Computed values

1. PbIn₂CdP₄ in I4̄: r2SCAN+rVV10 shear modulus μ 30 GPa, elastic modulus (E) 78 GPa